Simulation summary

Crystal	System	Theory	Remark	C Bader charge (ground state) [e]	q_Bader(C) with the core hole (hole charge included) [e]	Increase in the adsorbate's Bader electron population with the core hole (an overestimate of the charge transfer)	Peak-to-peak variation of the initial-state carbon 1s shift among like atoms [eV]
amorphous SiO2 with 4.1 OH per nm²	C atom (in a molecule with no bond to the surface; bonded to 2 H, O and C; C-O 1.43 Å, C-C 1.51 Å; one of 2 alike) of intact adsorbed (3-aminopropyl)triethoxysilane, coverage 0.69 per nm²	r2SCAN on r2SCAN+rVV10 geometries	one small patch, and a learned potential made the glass; the surface is metastable, as it has a lower form	0.59	-0.54	0.04	0.28